DFT results

formula, method, result
oxygen on a monolayer of Ag on Pt on Au(111) at -2% strain, PET-MAD (a learned potential), oxygen adsorption energy (θ = 1/4 ML) -1.29 eV; differential Ead of O (θ from 1/4 to 1/2 ML) -0.141 eV; E_ads(O) from 1/2 to 1 ML 1.04 eV; perpendicular O–substrate stretch at θ = 1/4 ML 407 cm⁻¹
"Si⁰→Si³⁺→O jump of bismuth in Si(001)/SiO2 interface model B (entry 5: Si-Si distance 2.34 Å, Si-O-Si angle 137°) at an applied strain of +0.4%", PET-MAD (a learned potential), E_f (relative to the atom in c-Si) 1.39 eV; activation barrier Ea for the diffusion jump 1.02 eV
Σ13(134) GB in Rh, "LDA (SIESTA, unrelaxed, basis: double-ζ polarised)", specific GB resistivity γ 0.4346 fΩ m²
"a-Co0.50Si0.50/Si (contact sample 3, dopant: Ga_Si, plane 3, site 1, NN: 4 Si)", "HSE06 (our DFT code, unrelaxed)", segregation energy E_seg from the bulk -0.229 eV; change in n-type Schottky barrier height 0.502 eV